Computed values

HSE06 run on Li2MgSc4Ge2Si6O24 (space group P-1), temperature: 300 finished: mean lattice thermal conductivity with one isotope of each element at 300 K by the Boltzmann equation in HSE06 = 3.72 W/(m K), share of the heat-carrying phonons' scattering that is by four-phonon collisions at 300 K by the Boltzmann equation in HSE06 = 14.3 %, free path beyond which half of the heat is carried at 300 K by the Boltzmann equation in HSE06 = 17.3 nm
HSE06 run on monoclinic Bi2 F9 O6 Y5 (space group C2), temperature: 300 finished: mean lattice thermal conductivity with one isotope of each element at 300 K by the Boltzmann equation in HSE06 = 1.45 W/(m K), share of the heat-carrying phonons' scattering that is by four-phonon collisions at 300 K by the Boltzmann equation in HSE06 = 10.1 %, free path beyond which half of the heat is carried at 300 K by the Boltzmann equation in HSE06 = 7.4 nm